Ru substituting for Al at the coincidence interface of RuAl(110) with Ti-terminated TiN(111), antisite coverage of 1 per 1.64 nm², lattice matching 13:21 (surface cells), θ = 11.3°, ε(TiN) = 1.7%, -1.2% by r2SCAN meta-GGA (remark: not checked against measurements; an idealized interface, with no sites tried inside the TiN; the conductor would break within itself first) → fracture-surface segregation energy of an antisite atom in RuAl, from a bulk substitutional site to the RuAl fracture surface, negative if bound -0.15 eV
wurtzite Al0.67Sc0.33N doped with 8.33% B on the cation sites, (0001) epitaxial film, +3% biaxial strain, alloy modeled by one Al28Sc16B4N48 SQS by DFT-LDA (remark: the same calculation in r2SCAN+rVV10 missed its lab check; functionals disagree widely) → electromechanical coupling factor kt² 44.7 %
4H-SiC(0001), with one OH on each top Si atom, etch step (*C)3Si(OH) + HF(g) + H2O(g) → (*C)3SiF + H2O(g) + H2O(g) (HF replacing OH, with H2O as the proton's relay), 0.98 nm² cell by transition-state theory on HSE06-D3(BJ)//r²SCAN+rVV10 with a ωB97M-V cluster correction (remark: r2SCAN+rVV10 missed its lab check on barriers; on the hexagonally stacked one of this polytype's two terraces) → decadic logarithm of the barrier-crossing rate constant in s⁻¹ from the adsorbed state at 25 °C -16.2, decadic logarithm of the barrier-crossing rate constant in s⁻¹ from the adsorbed state at 250 °C -4.7, decadic logarithm of the barrier-crossing rate constant in s⁻¹ from the adsorbed state at 600 °C 1.3
the gas-phase reaction Ru(C2H5)Cp(CO) + SiF(OH)(OSiH3)2 → RuH(OSiF(OSiH3)2)(C2H5)Cp(CO), second reactant: a molecular model of a silanol beside a fluoride; surface modeled: silica by PW6B95-D3(BJ)//ωB97X-D3(BJ) (remark: not checked against measurements; a species has a lower, rearranged form) → enthalpy of reaction at 298 K 23.6 kJ/mol